BaPd2As2 in P4/mmm, (001) facet by r²SCAN -> r²SCAN adsorption energy of C 3.63 eV, r²SCAN adsorption energy of CH3 1.23 eV, ΔE(C*) − ΔE(CH3*) computed with r2SCAN 2.40 eV
Pr3Ni4As4 in Immm, (001) facet, slab: large by r²SCAN -> r²SCAN adsorption energy of C 2.653 eV
RbPd4S2 in Cmmm, (010) facet by r²SCAN -> r²SCAN adsorption energy of C 2.893 eV, r²SCAN adsorption energy of CH3 1.37 eV, ΔE(C*) − ΔE(CH3*) computed with r2SCAN 1.53 eV
full-Heusler LiRhGa2, (110) facet, slab: large by r²SCAN -> r²SCAN adsorption energy of C 3.296 eV
Heusler Co2MnSi in Fm-3m, (110) surface by r²SCAN -> r²SCAN adsorption energy of C 1.749 eV, r²SCAN adsorption energy of CH3 0.21 eV, ΔE(C*) − ΔE(CH3*) computed with r2SCAN 1.54 eV
Ca3Ni4Si4 in Immm by r²SCAN -> r²SCAN adsorption energy of C 2.27 eV, r²SCAN adsorption energy of CH3 0.15 eV, ΔE(C*) − ΔE(CH3*) computed with r2SCAN 2.12 eV
Ca7Rh20B14 in Fmmm by r²SCAN (remark: +1.96 eV and +2.00 eV on other faces) -> r²SCAN adsorption energy of C 1.74 eV
Co3Ni in P63/mmc, (0001) facet by r²SCAN -> r²SCAN adsorption energy of C 2.403 eV, r²SCAN adsorption energy of CH3 0.30 eV, ΔE(C*) − ΔE(CH3*) computed with r2SCAN 2.10 eV